{"formula": "TiNbTaN3", "sg": "#143", "case": "neutral vacant titanium site, 36-atom cell", "xc": "RPBE", "near-Fermi-level density of states (DOS, window half-width ≈ 0.4 eV) [states/eV per atom]": 0.297}